We ran r²SCAN+rVV10 on a free-standing (100) film of 6 cation layers cut from non-polar orthorhombic (Pbcn) Hf0.5Zr0.5O2 (indexed on a 4.9 × 5.7 × 5.2 Å cell, Hf and Zr in alternate planes, at +1.5% biaxial strain, bare) (remark: not checked against measurements) and found that its ECN of cation layer 1 from each surface, averaged over the two sides is 4.6, its ECN of cation layer 2 from each surface, averaged over the two sides is 5.9 and its ECN of cation layer 3 from each surface, averaged over the two sides is 5.9.
We ran r²SCAN+rVV10 on a free-standing (011) film of 4 cation layers cut from monoclinic (P21/c) HfO2 (bare) (remark: not checked against measurements) and found that its ECN of cation layer 1 from each surface, averaged over the two sides is 5.3 and its ECN of cation layer 2 from each surface, averaged over the two sides is 6.4.
We ran r²SCAN+rVV10 on a slab model of the tetragonal ZrO₂ (100) surface (P42/nmc, free-standing, 10 cation layers) (3.6 x 3.6 x 5.2 Å reference cell for hkl, uncovered surfaces) (remark: not checked against measurements; it may have no barrier to the lower form; only metastable) and found that its ECN of cation layer 1 from each surface, averaged over the two sides is 5.6, its ECN of cation layer 2 from each surface, averaged over the two sides is 6.3, its ECN of cation layer 3 from each surface, averaged over the two sides is 7.1, its ECN of cation layer 4 from each surface, averaged over the two sides is 6.7 and its ECN of cation layer 5 from each surface, averaged over the two sides is 6.8.